Calculated properties

Formula  Method  Remark  Energy of adsorption (negative = exothermic) [eV]  Formation energy w.r.t. Al(s) + CH$_{4}$(g) + HF(g) + H$_{2}$(g) [eV]
Al(CH$_{3}$CH(CH$_{2}$)CH$_{3}$)F$_{2}$(ads) on NiAl(100) with outermost Al layer  optB88-vdW//rev-vdW-DF2  the same calculation in rev-vdW-DF2 missed its lab check  -2.75  -3.17